DFT results

| compound | space group | functional | volume [Å³/atom] |
|---|---|---|---|
| Pu3YCs2O12 | #12 | r²SCAN | 19 |